First-principles data

Task: estimate the DD-r2SCANH with spin-orbit coupling result for AcSCl (space group Pnma).
Answer: excess of the least direct gap over the band gap by DD-r2SCANH 0.17 eV

Q: What does DD-r2SCANH with spin-orbit coupling give for β-niobium oxynitride?
A: The excess of the least direct gap over the band gap by DD-r2SCANH is 0.13 eV.

Task: estimate the DD-r2SCANH with spin-orbit coupling result for MgTi2O2(AsO4)2 (space group P2_1/c).
Answer: excess of the least direct gap over the band gap by DD-r2SCANH 0.03 eV

Task: estimate the DD-r2SCANH result for lithium metasilicate (Li2SiO3) (space group C2/c).
Answer: excess of the least direct gap over the band gap by DD-r2SCANH 0.28 eV

Q: What does DD-r2SCANH give for K2MgCl2F2 (space group I4/mmm)?
A: The excess of the least direct gap over the band gap by DD-r2SCANH is 0.00 eV.

Q: What does DD-r2SCANH give for boron oxide (B2O3) (space group R3)?
A: The excess of the least direct gap over the band gap by DD-r2SCANH is 0.08 eV.

Task: estimate the DD-r2SCANH with spin-orbit coupling result for nordenskiöldine (CaSn(BO3)2).
Answer: excess of the least direct gap over the band gap by DD-r2SCANH 0.37 eV

Task: estimate the DD-r2SCANH result for cubic sodium chlorate.
Answer: excess of the least direct gap over the band gap by DD-r2SCANH 0.00 eV

Q: What does DD-r2SCANH with spin-orbit coupling give for rubidium hexafluoroplumbate (Rb2PbF6) (space group Cmcm)?
A: The excess of the least direct gap over the band gap by DD-r2SCANH is 0.00 eV.

Q: What does DD-r2SCANH with spin-orbit coupling give for BaMg(CO3)2 (space group P63/m)?
A: The excess of the least direct gap over the band gap by DD-r2SCANH is 0.00 eV.

Q: What does DD-r2SCANH with spin-orbit coupling give for pyrargyrite (silver thioantimonite) (space group R3c)?
A: The excess of the least direct gap over the band gap by DD-r2SCANH is 0.54 eV.

Q: What does DD-r2SCANH with spin-orbit coupling give for La2TiO5 (space group Pnma)?
A: The excess of the least direct gap over the band gap by DD-r2SCANH is 0.14 eV.